crystal; space group; system; lab value; theory; remark; result
vanadium phosphide; P6₃/mmc; -; -; DFT-LDA; -; N(E) within ~0.2 eV of E_F 0.975 states/eV per atom
InTe; Fm-3m; at 4 GPa; -; r2SCAN meta-GGA; -; "N(E) within ~0.2 eV of E_F 0.429 states/eV per atom; ⟨v_F⟩ 10.43 10⁵ m/s; intraband plasma frequency ω_p (isotropic average) 7.078 eV; mean ρ_0 × λ over crystal directions 11.55 10⁻¹⁶ Ω m²"
PtCu3; Pm-3m; -1.2% uniaxial strain along [001]; -; r2SCAN meta-GGA; -; "N(E) within ~0.2 eV of E_F 0.407 states/eV per atom; ⟨v_F⟩ 5.601 10⁵ m/s; intraband plasma frequency ω_p (isotropic average) 6.838 eV; ab-plane unscreened plasma frequency 6.799 eV; ω_p ∥ c 6.915 eV; mean ρ_0 × λ over crystal directions 8.621 10⁻¹⁶ Ω m²"
HfTiN₂; R3m; -; -; GGA-PBE; -; "N(E) within ~0.2 eV of E_F 0.399 states/eV per atom; ⟨v_F⟩ 4.613 10⁵ m/s"
hcp hafnium; P6₃/mmc; -; -; r2SCAN meta-GGA; -; "N(E) within ~0.2 eV of E_F 0.672 states/eV per atom; ⟨v_F⟩ 4.256 10⁵ m/s"
AuAg2Sb; P3m1; -; -; DFT-LDA; -; N(E) within ~0.2 eV of E_F 0.308 states/eV per atom
CaAl₂Si₂; P3̄m1; -; -; GGA-PBEsol; -; "N(E) within ~0.2 eV of E_F 0.145 states/eV per atom; intraband plasma frequency ω_p (isotropic average) 2.366 eV; ω_p ∥ c 1.842 eV; mean ρ_0 × λ over crystal directions 50.18 10⁻¹⁶ Ω m²; bulk resistivity × MFP, basal plane 44.39 10⁻¹⁶ Ω m²; ρ × λ parallel to the c axis 67.89 10⁻¹⁶ Ω m²"
rock-salt ScSb; Fm-3m; -; -; GGA-PBEsol; -; "N(E) within ~0.2 eV of E_F 0.183 states/eV per atom; ⟨v_F⟩ 6.912 10⁵ m/s; intraband plasma frequency ω_p (isotropic average) 3.076 eV; mean ρ_0 × λ over crystal directions 36.56 10⁻¹⁶ Ω m²"
scandium trialuminide; Pm3̄m; on the lattice of RhAl3; unstrained ScAl3 (L1_2, Pm-3m): shear modulus = 68 GPa (298 K), Young's modulus = 166 GPa (298 K); r2SCAN meta-GGA; -; "N(E) within ~0.2 eV of E_F 0.243 states/eV per atom; Hill shear modulus 128.9 GPa; E_VRH 312.8 GPa; elastic stiffness coefficient c11 327.2 GPa; elastic stiffness coefficient c12 109.1 GPa; elastic stiffness coefficient c44 144.1 GPa"
full-Heusler TiRu₂Al; -; on the lattice of WRu2Al; -; r2SCAN meta-GGA; doubtful: the average over energy may be far from the value at the Fermi level itself, and can even change the other way; N(E) within ~0.2 eV of E_F 0.890 states/eV per atom
MoTiN₂; P6̄m2; -; -; GGA-PBE; -; "N(E) within ~0.2 eV of E_F 0.579 states/eV per atom; ⟨v_F⟩ 2.671 10⁵ m/s"
RePt; Pmma; -; -; GGA-PBEsol; -; "N(E) within ~0.2 eV of E_F 0.882 states/eV per atom; ⟨v_F⟩ 3.677 10⁵ m/s; Hill shear modulus 148.7 GPa; E_VRH 391.8 GPa; polycrystalline Poisson's ratio ν (Hill average) 0.318; polycrystalline longitudinal sound velocity 5.064 km/s"